DFT results

compound; space group; case; functional; remark; result
tetragonal YPdGa₂Al₄; No. 123; neutral interstitial Y (Yᵢ), 32-atom host supercell; HSEsol; -; DOS near EF (about ±0.4 eV) 0.248 states/eV per atom
CaYAgIn; F-43m; Ge substituting for In, 1 in 8; r2SCAN; -; "a-axis lattice constant 7.414 Å; mean dopant–neighbour distance over the 8 closest atoms 3.109 Å; per-atom volume change ΔV/V0 -1.288 %"
monoclinic Mg₂Y₃Au₂AgIn; No. 8; Pd-on-Au substitution (Pd_Au), sublattice concentration 1/6; PBEsol; -; DOS near EF (about ±0.4 eV) 0.667 states/eV per atom
monoclinic CuAgSiSSe₂; No. 4; -; r2SCAN; -; effective mass of electrons 0.17 m₀
triclinic AgMnInTe₃; No. 1; -; mBEEF; -; "calculated largest Eg near the Fermi energy 0.790 eV; calculated energy gap between occupied and unoccupied states 0.790 eV"
hexagonal Sr₂Zn₂GeSn(112̄0) surface; No. 187; 4.5-Å-thick slab; r2SCAN; -; "avg. NN distance rNN 2.692 Å; slab thickness between the outermost nuclei 2.650 Å; smallest interatomic separation 2.377 Å"
tetragonal Cs₂AlHF₄; No. 123; -; LDA; -; "shear modulus (VRH average) 21.19 GPa; Hill-averaged Young's modulus 53.31 GPa; elastic tensor component C11 63.51 GPa; elastic tensor component C12 9.61 GPa; elastic tensor component C13 28.61 GPa; elastic tensor component C33 80.07 GPa"
rhombohedral Sc₈PTe₃S₃; No. 166; neutral Sc vacancy defect (Vac_Sc) (next to 3 S), 30-atom simulation cell, with respect to the elemental phases; OFR2; doubtful: it includes the strain energy of another functional's geometry; E_form 1.17 eV
orthorhombic LaRh₂Zn₅; No. 71; -; r2SCAN; -; DOS near EF (about ±0.2 eV) 0.420 states/eV per atom
monoclinic BiTeS(110) surface; No. 12; 16.4-Å-thick slab; LDA; doubtful: it includes the strain energy of another functional's geometry; surface formation energy 0.40 J/m^2
Mg3Zn5S7Se; P3m1; Cd substituting for Zn (site 5 of 5), 1 in 15; PET-OMat-S (machine-learned potential); -; ΔE_sub 0.33 eV
monoclinic Ca₂PtAs₂(110) surface; No. 12; 7.9-Å-thick slab; HSE06; -; DOS near EF (about ±0.2 eV) 0.370 states/eV per atom